Calculated properties

alpha-aluminum(III) oxide, Si-on-Al substitution (SiAl), charge -1, no free-carrier scattering, 1e20 defects/cm³, averaged over directions by PBEsol (partly with r2SCAN force constants) + T-matrix and Boltzmann transport (remark: the same calculation in r2SCAN missed its lab check on dopants that give free carriers; the defect's scattering is probably a little low; rough, as a distortion around the defect is nearly unstable) => relative lowering of the 300 K lattice thermal conductivity 37 %, Δ(1/κ) at 300 K 16 m K/kW
magnesium monoxide (MgO), Fe-on-Mg substitution (FeMg), charge +1, 5 unpaired electrons, no free-carrier scattering, 1e20 defects/cm³ by PBEsol (partly with r2SCAN force constants) + T-matrix and Boltzmann transport (remark: the same calculation in r2SCAN missed its lab check on dopants that give free carriers; the defect's scattering is probably a little low; leaves out scattering by the defect's spin or reorientation) => relative lowering of the 300 K lattice thermal conductivity 17 %, Δ(1/κ) at 300 K 3.7 m K/kW
indium monoarsenide (InAs), vacancy on the As sublattice, charge +1, no free-carrier scattering, 1e20 defects/cm³ by HSE06 (partly with r2SCAN force constants) + T-matrix and Boltzmann transport (remark: the same calculation in r2SCAN missed its lab check on dopants that give free carriers; the defect's scattering is probably a little low; a lower structure may have been missed; this charge state may not be the stable one) => relative lowering of the 300 K lattice thermal conductivity 67 %, Δ(1/κ) at 300 K 74 m K/kW
zinc-blende Ge0.5Si0.5 [F-43m], Se-on-Ge substitution (SeGe), ordered model, charge +2, no free-carrier scattering, 1e20 defects/cm³ by PBEsol (partly with r2SCAN force constants) + T-matrix and Boltzmann transport (remark: the same calculation in r2SCAN missed its lab check on dopants that give free carriers; from a small supercell, whose images affect the defect strongly; the real, disordered material conducts heat much less well) => relative lowering of the 300 K lattice thermal conductivity 22 %, Δ(1/κ) at 300 K 2.7 m K/kW
bixbyite diindium trioxide [Ia-3], As-on-O substitution (AsO), charge +1, As relaxed off the site, no free-carrier scattering, 1e20 defects/cm³ by HSE06 (partly with r2SCAN force constants) + T-matrix and Boltzmann transport (remark: the same calculation in r2SCAN missed its lab check on dopants that give free carriers; the defect's scattering is probably a little low) => relative lowering of the 300 K lattice thermal conductivity 26 %, Δ(1/κ) at 300 K 27 m K/kW
zinc-blende carborundum, Ga-on-Si substitution (GaSi), charge -1, no free-carrier scattering, 1e20 defects/cm³ by PBEsol (partly with r2SCAN force constants) + T-matrix and Boltzmann transport (remark: the same calculation in r2SCAN missed its lab check on dopants that give free carriers; the defect's scattering is probably a little low; may not be converged in the phonon mesh) => relative lowering of the 300 K lattice thermal conductivity 52 %, Δ(1/κ) at 300 K 2.2 m K/kW
indium monophosphide (InP), Ca-on-In substitution (CaIn), charge -1, no free-carrier scattering, 1e20 defects/cm³ by HSE06 (partly with r2SCAN force constants) + T-matrix and Boltzmann transport (remark: the same calculation in r2SCAN missed its lab check on dopants that give free carriers; the defect's scattering is probably a little low) => relative lowering of the 300 K lattice thermal conductivity 65 %, Δ(1/κ) at 300 K 26 m K/kW
diamond (carbon), Fe on a lattice site (FeC), neutral, 1e20 defects/cm³ by HSE06 (partly with r2SCAN force constants) + T-matrix and Boltzmann transport (remark: the same calculation in r2SCAN missed its lab check; from a small supercell, whose images affect the defect strongly) => relative lowering of the 300 K lattice thermal conductivity 74 %, Δ(1/κ) at 300 K 1.1 m K/kW
c-BN, Zn on B's site, charge -1, no free-carrier scattering, 1e20 defects/cm³ by r2SCAN + T-matrix and Boltzmann transport (remark: this method missed its lab check on dopants that give free carriers; the defect's scattering is probably a little low) => relative lowering of the 300 K lattice thermal conductivity 57 %, Δ(1/κ) at 300 K 1.7 m K/kW
zinc-blende boron monophosphide, Ge-on-B substitution (GeB), charge +1, no free-carrier scattering, 1e20 defects/cm³ by PBEsol (partly with r2SCAN force constants) + T-matrix and Boltzmann transport (remark: the same calculation in r2SCAN missed its lab check on dopants that give free carriers; from a small supercell, whose images affect the defect strongly) => relative lowering of the 300 K lattice thermal conductivity 65 %, Δ(1/κ) at 300 K 3.8 m K/kW
gallium mononitride (GaN), Cr-on-Ga substitution (CrGa), charge +1, 2 unpaired electrons, no free-carrier scattering, 1e20 defects/cm³, averaged over directions by HSE06 (partly with r2SCAN force constants) + T-matrix and Boltzmann transport (remark: the same calculation in r2SCAN missed its lab check on dopants that give free carriers; the defect's scattering is probably a little low; leaves out scattering by the defect's spin or reorientation; the change in the bonds probably reaches beyond the atoms calculated; from a small supercell, whose images affect the defect strongly) => relative lowering of the 300 K lattice thermal conductivity 20 %, Δ(1/κ) at 300 K 1.0 m K/kW
AlSb [F-43m], Mg on Al's site, charge -1, no free-carrier scattering, 1e20 defects/cm³ by PBEsol (partly with r2SCAN force constants) + T-matrix and Boltzmann transport (remark: the same calculation in r2SCAN missed its lab check on dopants that give free carriers; the defect's scattering is probably a little low) => relative lowering of the 300 K lattice thermal conductivity 35 %, Δ(1/κ) at 300 K 13 m K/kW
aluminium nitride (AlN), W-on-Al substitution (WAl), charge +3, no free-carrier scattering, 1e20 defects/cm³, averaged over directions by r2SCAN + T-matrix and Boltzmann transport (remark: this method missed its lab check on dopants that give free carriers; the defect's scattering is probably a little low) => relative lowering of the 300 K lattice thermal conductivity 74 %, Δ(1/κ) at 300 K 8.5 m K/kW
IGZO (ZnInGaO4) [R3m], H at an interstitial site (H_{i}), ordered model, charge +1, no free-carrier scattering, 1e20 defects/cm³, averaged over directions by HSE06 (partly with r2SCAN force constants) + T-matrix and Boltzmann transport (remark: the same calculation in r2SCAN missed its lab check on dopants that give free carriers; the defect's scattering is probably a little low; the real, disordered material conducts heat much less well; probably a little high, from the phonon mesh; rough, as an atom is too loosely held to be harmonic) => relative lowering of the 300 K lattice thermal conductivity 24 %, Δ(1/κ) at 300 K 13 m K/kW
elemental silicon (Si), Fe at an interstitial site (Fe_{i}), neutral, 2 unpaired electrons, 1e20 defects/cm³ by r2SCAN + T-matrix and Boltzmann transport (remark: this method missed its lab check; leaves out scattering by the defect's spin or reorientation) => relative lowering of the 300 K lattice thermal conductivity 45 %, Δ(1/κ) at 300 K 4.9 m K/kW
germanium (Ge), Li on a lattice site (LiGe), charge -1, 2 unpaired electrons, no free-carrier scattering, 1e20 defects/cm³ by HSE06 (partly with r2SCAN force constants) + T-matrix and Boltzmann transport (remark: the same calculation in r2SCAN missed its lab check on dopants that give free carriers; leaves out scattering by the defect's spin or reorientation; rough, as its electronic state depends on the k-points; rough, as an atom is too loosely held to be harmonic) => relative lowering of the 300 K lattice thermal conductivity 63 %, Δ(1/κ) at 300 K 26 m K/kW